At the rev-vdW-DF2 level, tetragonal Hf2NbCN2(100) (space group No. 107) (9.5 Å thick) shows an electronic density of states near the Fermi level (within about 0.2 eV) of 0.456 states/eV per atom.
At the LDA level, rhombohedral CoCuSn4(11-20) (space group No. 166) (4.4 Å thick) shows an electronic density of states near the Fermi level (within about 0.2 eV) of 0.790 states/eV per atom.
According to EV93, tetragonal ZrPd5Ag2(100) (space group No. 139) (10.1 Å thick) has an electronic density of states near the Fermi level (within about 0.2 eV) of 0.303 states/eV per atom.
According to LDA, body-centered cubic V(111) (12.0 Å thick) has an electronic density of states near the Fermi level (within about 0.2 eV) of 1.645 states/eV per atom.
According to AM05, orthorhombic BaRu2Ge2(100) (space group No. 70) (11.0 Å thick) has an electronic density of states near the Fermi level (within about 0.2 eV) of 0.699 states/eV per atom.
According to PBEsol, the (11-20) surface of Nb4B2SnS (space group P-6m2) (6.6 Å film) has an electronic density of states near the Fermi level (within about 0.2 eV) of 0.710 states/eV per atom.
At the PBEsol level, orthorhombic FeNi5(010) (space group No. 65) (15.6 Å thick) shows an electronic density of states near the Fermi level (within about 0.2 eV) of 0.953 states/eV per atom and a highest spin moment of any atom of 2.806 Bohr magnetons.
At the r2SCAN level, the (11-20) surface of La2Sc3 (space group R-3m) (6.8 Å film) shows an electronic density of states near the Fermi level (within about 0.2 eV) of 1.461 states/eV per atom.